DFT (PBEsol) gives CdZn3O4 (space group P3m1) an a-axis length of 3.293 Å, a unit cell dimension c of 10.89 Å, a crystal density of 6.051 g cm⁻³, a ⟨d_NN⟩ of 1.985 Å, a minimum distance from Cd to its nearest neighbors of 2.144 Å and a maximum distance from Cd to its first-shell neighbors of 2.200 Å. As measured, Mn5B2Si (I4/mcm) has a = 5.61, c = 10.44 Å (Cr5B3 type). DFT (PBE) gives Mn₅B₂Si (space group I4/mcm, #140) an a-axis length of 5.558 Å and a unit cell dimension c of 10.28 Å.